Calculated properties

Bi-IV (Cmce), -2.25% biaxial strain in (010), no Poisson relaxation
functional: mBEEF
theoretical Eg: 0.00 eV
experiment: Bi (phase not stated): band gap 0.8 eV (monolayer, planar honeycomb bonded to SiC(0001), topologically nontrivial gap)

Sr2AlBiO6 (I4/m)
functional: HSE06
theoretical Eg: 2.40 eV